Calculated properties

## CrZrTe4 [P2/m]
r2SCAN+rVV10 results
enthalpy of formation: -0.7 eV atom⁻¹

## Ba4In2N [I4_1/amd]
r2SCAN results
enthalpy of formation: -0.6 eV atom⁻¹

## PdAu6 [P4/mmm]
r2SCAN results
enthalpy of formation: 0.0 eV atom⁻¹

## BaRh6Sb4 [P-6m2]
r2SCAN results
enthalpy of formation: -0.6 eV atom⁻¹